Calculated properties

At the rev-vdW-DF2 level, an ordered monolayer of the alcohol C12H26O (R-OH → RO* + H*, R = dodecyl, H* on a surface anion) on adsorbate-free rutile-type GeO2(110) (grafting density 2.8 molecules/nm², 1 per simulation cell) (remark: sensitive to the slab's thickness) shows a number of gauche defects in the chains of 0 per cell, an average number of bonds between adsorbate and surface, N_b of 1 per molecule and a bond length between the molecule's anchoring O atom and the substrate Ge of 1.86 Å.
At the rev-vdW-DF2 level, an ordered monolayer of the alcohol C8H18O (R-OH → RO* + ½ H2, R = octyl) on bare RuAl(110) (3.19 molecules per nm², 2 per cell) (remark: r2SCAN+rVV10's magnetism here may be an artefact) shows a number of gauche defects in the chains of 0 per cell, an average number of bonds between adsorbate and surface, N_b of 3 per molecule, a mean bonding distance between oxygen in the molecule and aluminum in the surface of 1.96 Å and a mean bonding distance between oxygen in the molecule and ruthenium in the surface of 2.37 Å.
At the rev-vdW-DF2 level, an ordered monolayer of the phosphonic acid C8H19O3P (R-PO(OH)2 → RPO3* + H2, R = octyl) on bare Al(111) (3.63 molecules per nm², 1 per cell) shows a number of gauche defects in the chains of 0 per cell, an average number of bonds between adsorbate and surface, N_b of 3 per molecule and a mean bonding distance between oxygen in the molecule and aluminum in the surface of 1.86 Å.
According to rev-vdW-DF2, an ordered monolayer of the phosphonic acid C18H39O3P (R-PO(OH)2 → RPO3H* + H*, R = octadecyl, H* on a surface anion) on bare tetragonal SrTiO3(001), SrO-ended (grafting density 4.95 molecules/nm², 3 per simulation cell) has a number of gauche defects in the chains of 0 per cell, an average number of bonds between adsorbate and surface, N_b of 3.67 per molecule and a mean bonding distance between oxygen in the molecule and strontium in the surface of 2.71 Å.